## Ba3Au2Zn2As4 [P-3m1], neutral Ba vacancy (next to 6 As and 6 Au), 33-atom cell
r²SCAN results
average outward relaxation of the first-neighbor shell around the defect: 0.004 Å
max. displacement of host atoms: 0.056 Å

## Ga$_3$Al$_2$P$_2$Sb$_3$ [#8], neutral phosphorus-on-antimony antisite (site 1 of 3), 30-atom supercell
r²SCAN results
average outward relaxation of the first-neighbor shell around the defect: -0.206 Å
max. displacement of host atoms: 0.214 Å